DFT results

Task: estimate the vdW-DF-cx result for Hf2 S3 Se3 V1 in P3m1 (remark: doubtful: it includes the strain energy of another functional's geometry).
Answer: formation energy -1.37 eV/atom